compound; space group; functional; bulk modulus [GPa]
Sc4Cu3Ru; Im-3m; PBEsol; 112
SrAg2Zn2; I4/mmm; PBEsol; 60
Nb2CoNi5; C222; MACE-MPA-0 (machine-learned potential); 225
Cu2Ga2SeSTe2; C2; SevenNet-l3i5 (machine-learned potential); 57
Zn3SiGe2P6; C2; PBEsol; 87
Y2AgAu3In2; P-4m2; PET-MAD-S 1.6 (machine-learned potential); 78
ZrNbVN3; Cm; PET-OMAD-S (machine-learned potential); 274
BaAgBiS3; P21/m; MACE-MPA-0+D3(BJ) (machine-learned potential); 47